First-principles data

r2SCAN run on hexagonal Nb4C2SiGe (P-6m2, no. 187), N on the C site, 1 in 8 finished: density of states within about 0.4 eV of the Fermi level = 0.367 states/eV per atom
HSE06 run on tetragonal CuO (P42/mmc, no. 131), Ge on the O site, 1 in 16 finished: density of states within about 0.4 eV of the Fermi level = 0.320 states/eV per atom
MACE-MPA-0 (machine-learned potential) run on rhombohedral Rh3Co4 (R3m, no. 160) finished: volume = 12.7 Å³/atom
GAM run on orthorhombic PbO (P212121, no. 19) finished: theoretical band gap = 2.12 eV; vs experiment: PbO (phase not stated): band gap = 2.8 eV
HSE06 run on tetragonal VMoPt14 (P4/mmm, no. 123), neutral Pt vacancy (site 4 of 5), 32-atom cell, from the pure elements (remark: doubtful: it includes the strain energy of another functional's geometry) finished: defect formation energy = 1.59 eV
r2SCAN run on monoclinic Ba2CaNbO6 (C2/m, no. 12) finished: volume = 15.4 Å³/atom
r2SCAN run on monoclinic Li4NbSnF12 (C2/m, no. 12) (remark: doubtful: the average over energy may be far from the value at the Fermi level itself, and can even change the other way) finished: density of states within about 0.4 eV of the Fermi level = 0.456 states/eV per atom
MACE-MPA-0 (machine-learned potential) run on tetragonal MnNi5P (P4/mmm, no. 123), neutral antisite P on the Mn sublattice, 28-atom cell, from the pure elements finished: defect formation energy = -0.43 eV
r2SCAN run on orthorhombic Zr2VGe6 (C222, no. 21) finished: lattice constant a = 5.019 Å, lattice constant b = 8.792 Å, lattice constant c = 6.901 Å, density = 7.299 g/cm³, mean distance to the nearest neighbour = 2.670 Å, mean distance from Zr to its 10 nearest neighbours = 2.857 Å
PBEsol run on Si2GeSn (R-3m), Co substituting for Si (next to 3 Ge and 1 Sn), 1 in 16 finished: substitution energy = 1.33 eV
r2SCAN run on tetragonal Y5RhPd4(110) (P4/mmm, no. 123), 9.8 Å film finished: density of states within about 0.2 eV of the Fermi level = 0.592 states/eV per atom
r²SCAN+D3(BJ) run on trigonal Zr2SnS6 (P-3m1, no. 164) finished: lattice constant a = 3.667 Å, lattice constant c = 17.61 Å
PBEsol run on rhombohedral SrMg2Cu2Sn2 (R-3m, no. 166) finished: energy of formation = -0.32 eV/atom
HSE06 run on rhombohedral Ba2BiNbO6 (R-3, no. 148) finished: lattice constant a = 6.073 Å, lattice constant c = 14.68 Å
HSE12s run on MgLa2P2, slab cut parallel to the (100) plane, about 12 Å thick (on the ordered crystal's own axes), with Y for the outermost La finished: theoretical band gap = 0.00 eV
PET-OMat-S+D3(BJ) (machine-learned potential) run on triclinic Mo4S2Se3Te3 (P1, no. 1), As on the Te site (site 3 of 3), 1 in 6 finished: substitution energy = 0.44 eV